Simulation summary

formula & system & method & remark & result \\
\hline
amorphous Ga-Zn oxide (Ga:Zn = 1:2) & O atom (bonded to 2 Ga and 1 Zn; 3.25 Å from the defect) at an O vacancy holding one H (charge -1; as H on metal; the missing O was bonded to 4 Zn; nearest metals Zn at 1.6 Å, Zn at 1.8 Å, Zn at 1.9 Å, Zn at 2.1 Å and Zn at 2.9 Å) & HSE06 on r2SCAN geometries & such values missed their lab check; a learned potential made the glass; it may ionize in a larger cell; metals trap two of the electrons, and in HSE06 such forms are almost never as stable as charge +1 & ¹⁷O quadrupolar coupling constant C_Q 5.36 MHz \\
bare Cu(111) substrate & ordered monolayer of the phosphonic acid C10H6F17O3P (R-PO(OH)2 → RPO3H* + ½ H2, R = 1H,1H,2H,2H-perfluorodecyl), 2.6 × 10¹⁴ molecules/cm², 1 per cell & BEEF-vdW on rev-vdW-DF2 geometries & not checked against measurements & monolayer formation energy per molecule from the uncoated substrate and the vapor (negative values favorable) -1.31 eV; work function of the bare surface 4.99 eV \\
gas-phase ligand exchange Ir(acac)(CO)2 + SiH(CH3)3 → IrH(CO)2 + Si(CH3)3(OC(CH3)(CHC(CH3)(O))) & acac: acetylacetonate & ωB97M-V//ωB97X-D3(BJ) & not checked against measurements & enthalpy change at 298 K from the separated reactants to the singlet activated complex of step 1 of 2 62.6 kJ/mol \\
vapor-phase conversion of MoBr$_4$ and AlH$_3$ into MoHBr$_3$ and AlH$_2$Br by exchange of ligands & - & ωB97M-V//ωB97X-D3(BJ) & not checked against measurements; the saddle lies below the separated products; part of the path wasn't followed, so the barrier may be higher & transition-state enthalpy at 298 K (relative to the separated reactants, triplet path) -65.4 kJ/mol \\